DFT results

* CaZnOS (space group P63mc): r2SCAN E_form -2.10 eV/atom
* Au3BFe2 (space group P21/m): r2SCAN modulus of elasticity in shear 33 GPa, Young's modulus (Y) 93 GPa
* HfK2O4 (space group C2/c): r2SCAN E_form -2.37 eV/atom
* příbramite (CuSbSe2) (space group Pnma): r²SCAN, with faces that a learned potential relaxed and DFT didn't 5 nm particle formation energy from slabs optimized with a machine learning potential rather than DFT -0.167 eV/atom